zinc aluminum hafnium nitride ZnAl₂HfN₄ (Pm) by GGA-PBEsol (remark: without LO-TO splitting) => top optical phonon 760 cm-1